1. gaseous VI2, name: vanadium diiodide: r²SCAN-D4//ωB97X-D3(BJ) (remark: not checked against measurements) vertical ionization energy 8.65 eV, AIE 8.25 eV, adiabatic electron affinity E_ea 2.01 eV
2. a-InGaZnO4 (low density, 4.75 g/cc), Zn atom (bonded to 4 O; 2.88 Å from the defect) at an O vacancy (charge +2; the missing O was bonded to 1 In, 1 Ga and 1 Zn; nearest metals In at 2.3 Å, Zn at 2.4 Å, Ga at 2.7 Å, Zn at 2.9 Å and Zn at 3.5 Å): r²SCAN (remark: such values missed their lab check; a learned potential made the glass; includes a lasting rearrangement of the glass; the sign means little, as η is near 1) ⁶⁷Zn quadrupole coupling constant (C_Q) -23.5 MHz, η (EFG) 0.93
3. gas-phase reaction SiCl(CH3)3 + Si(OH)3(Si(OH)3) → Si(CH3)3(Si(OH)3) + SiCl(OH)3, second reactant: a molecular model of an oxygen vacancy, which is an Si-Si bond; surface modeled: silica: ωB97M-V//ωB97X-D3(BJ) (remark: not checked against measurements) ΔH_r(T = 298 K) 10.0 kJ mol⁻¹, Gibbs free energy of the products relative to the reactants at 100 °C and 1 bar 0.6 kJ mol⁻¹, Gibbs free energy of the products relative to the reactants at 200 °C and 1 bar -1.6 kJ mol⁻¹, Gibbs free energy of the products relative to the reactants at 300 °C and 1 bar -3.7 kJ mol⁻¹, Gibbs free energy of the products relative to the reactants at 400 °C and 1 bar -5.7 kJ mol⁻¹
4. two-atom system of uncharged O and Y in free space, lowest electronic state found, head-on collision, by centre-of-mass energy: scalar-relativistic LDA (remark: not checked against measurements) r_min at 1000 eV 0.4292 angstrom, r_min at 3000 eV 0.2792 angstrom
5. two-atom system of uncharged Mo and Cd in free space, lowest electronic state found, relative to the separate atoms: scalar-relativistic LDA (remark: not checked against measurements) V(r = 0.35 Å) 8056.3 eV, V(r = 0.4 Å) 5530.5 eV, V(r = 0.45 Å) 3931.4 eV, V(r = 0.5 Å) 2894.7 eV, V(r = 0.6 Å) 1661.6 eV, V(r = 0.7 Å) 974.7 eV
6. reaction O2* → 2 O* on Ru(0001) precovered with 1.3 dmbd per nm², 1.59 nm² cell, dmbd: 2,3-dimethylbutadiene: optB88-vdW//rev-vdW-DF2 (remark: the same calculation in rev-vdW-DF2 missed its lab check on clean surfaces' barriers; any barrier to entering the layer is left out) TS energy vs. gas-phase reactant -2.36 eV
7. amorphous Si3N4 with surface densities of 4.3 NH2 and 4.3 NH per nm², reaction NH2* + EtSH → SEt* + NH3 (EtSH = ethanethiol), 1.16 nm² cell: optB88-vdW//r²SCAN+rVV10 (remark: not checked against measurements; its edge-sharing tetrahedra may be unusually reactive; one patch of a glass that a learned potential made; the slab has a lower form) reaction energy from the separated reactants to the adsorbed products -0.78 eV, reaction energy to the fully separated products, referenced to the separated reactants -0.24 eV, energy required to desorb the gaseous product 0.54 eV
8. wurtzite GaN in P63mc, N on Ga's site, net spin 0 μB at charge +2 and 1 μB at charge +1, in a metastable form at charge +1: HISS + one-dimensional multiphonon theory with HSE06 coupling (remark: a lower electronic state was found; other routes probably dominate; such values missed their lab check badly, and real capture can be far faster) electron-capture cross section of the +2 charge state at 300 K, direct multiphonon process 5.7e-23 cm²